Simulation summary

Calculations on B1 Ga1 N2 (No. 156) with r2SCAN yield an average volume per atom of 8.6 Å3/atom. With PET-OMat-S+D3(BJ) (machine-learned potential), we obtain for ε-indium(II) selenide (No. 187) an average volume per atom of 29.3 Å3/atom. With MACE-MPA-0 (machine-learned potential), we obtain for ordered AlAs₀.₅P₀.₅ (No. 115) an average volume per atom of 21.9 Å3/atom. With PET-MAD-S 1.6 (machine-learned potential), we obtain for Cs4 I12 Pb1 Sn3 (No. 229) an average volume per atom of 49.0 Å3/atom. Calculations on Cs1 K1 Na2 Se2 (No. 115) with r2SCAN yield an average volume per atom of 36.3 Å3/atom. With SevenNet-l3i5 (machine-learned potential), we obtain for Si3C2Ge (I-4m2) (remark: doubtful: it relaxed to a cell whose proportions differ from the given one's by over 8%) an average volume per atom of 13.6 Å3/atom. Calculations on HfTi2N3 (P-3m1) with PBEsol yield an average volume per atom of 10.0 Å3/atom. With PBEsol, we obtain for ordered Si₀.₇₅Ge₀.₂₅O₂ (No. 5) an average volume per atom of 14.8 Å3/atom.